Task: estimate the r2SCAN+SOC result for rhombohedral Sn6CuAg5 (R-3) (remark: doubtful: the cell and its end members may not have kept one structure).
Answer: excess enthalpy over a mechanical mixture of P63/mmc SnCu and P63/mmc SnAg 7.156 meV atom⁻¹